Computed values

PBEsol run on diffusion of the Si self-interstitial along the coincidence interface of tetragonal MoSi2(110) with N-terminated TiN(111), matched at 4:9 surface cells, rotated by 0.1°, TiN strained by 0.9% and 0.6% (remark: the same calculation in r2SCAN missed its lab check; an idealized interface) finished: migration barrier in the easiest direction minus the bulk's, plus the segregation energy = -4.93 eV
RPBE run on diffusion of the Si vacancy along the coincidence interface of tetragonal MoSi2(110) with Ru(0001), domain matching at 7:19 surface unit cells, 4.2° twist, Ru carrying strains of 1.6% and 1.3% (remark: the same calculation in r2SCAN missed its lab check; an idealized interface) finished: migration barrier in the easiest direction minus the bulk's, plus the segregation energy = -0.30 eV
PBEsol run on diffusion of the Rh vacancy along the Σ3 (112)[1-10] symmetric tilt grain boundary in CsCl-type RhAl (remark: not checked against measurements) finished: migration barrier in the easiest direction minus the bulk's, plus the segregation energy = -0.69 eV